Simulation summary

- Cd3MgSeTe3 (R3m, #160): PBE0 computed direct band gap 2.316 eV
- Ag2O3 (Fdd2): mBJ computed direct band gap 1.352 eV